Calculations on the antimony vacancy ($\mathrm{V_{Sb}}$) in AlGaSb$_2$ in P$\bar{4}$m2 with r²SCAN+rVV10 with HSE06 band edges yield a free-to-bound emission linewidth at 300 K (hole capture in charge state -1) of 0.30 eV.